Computed values

Al2NP (P3m1) (+1% biaxial strain in the (11-20) plane) was studied in DFT (PBE), where its strain normal to the (11-20) plane equals -0.828 %.